Calculations on SnGeO$_4$ (Cmmm, #65) (uniaxial strain ε = +0.5% along [100]) with CHGNet 0.3.0 (machine-learned potential) yield an E$_{strain}$ of 0.266 meV/atom and a uniaxial stress (+ tensile, − compressive) of 1.444 GPa. With PET-OMAD-S (machine-learned potential), we obtain for Sr$_4$ScNbO$_8$ (C2/m, #12) (uniaxial strain ε = +1% along [010]) an E$_{strain}$ of 0.984 meV/atom and a uniaxial stress (+ tensile, − compressive) of 2.168 GPa. Calculations on Sr$_2$HfTiO$_6$ (Amm2, #38) (uniaxial strain ε = +2.4% along [100]) with r2SCAN yield a first-shell Sr bond distance (max.) of 2.993 Å and a mean transverse normal strain of -0.597 %. With revPBE, we obtain for a sheet of TaWS2Se2 a calculated band gap E$_g$ of 0.00 eV.